With PBEsol, we obtain for ZnScInSSe3 (P1, #1) a hole mass (harmonic mean over directions) of 0.750 m_e, a shear modulus (Hill average) of 12.04 GPa, a Young's modulus (Hill average) of 31.75 GPa, a highest zone-centre vibration of the computed cell of 341.1 cm⁻¹, an energy of mixing from ZnIn2SSe3 and ZnSc2SSe3 in the P1 structure of 10.68 meV/atom and a Poisson's ratio (Hill average) of 0.319.

With PBEsol, we obtain for AgZnAsS4 (I-4, #82) a hole mass (harmonic mean over directions) of 1.211 m_e, a shear modulus (Hill average) of 22.86 GPa, a Young's modulus (Hill average) of 57.36 GPa, an elastic constant C11 of 57.76 GPa and an elastic constant C12 of 29.91 GPa.

With r2SCAN+rVV10, we obtain for W2Mo2SeS7 (P1, #1) a hole mass (harmonic mean over directions) of 0.740 m_e and an energy of mixing from WMoSe4 and WMoS4 in the Cm structure of 1.667 meV/atom.

Calculations on Al4Ga2SbAs5 (R3, #146) with LDA yield a hole mass (harmonic mean over directions) of 0.190 m_e and an energy of mixing from Al2GaSb3 and Al2GaAs3 in the R3 structure of 16.07 meV/atom.

With LDA, we obtain for Ca4BiTeSBr (I-4m2, #119) (remark: doubtful) a hole mass (harmonic mean over directions) of 0.430 m_e.

Calculations on BeCuGaTe3 (Cm) with r2SCAN (remark: doubtful) yield a hole mass (harmonic mean over directions) of 0.273 m_e.

With AK13, we obtain for SrCu2SiS4 (I-42m, #121) (remark: doubtful) a hole mass (harmonic mean over directions) of 0.996 m_e.

With vdW-DF-C09, we obtain for Ti2Pt2GeSi (P-4m2) a hole mass (harmonic mean over directions) of 0.700 m_e.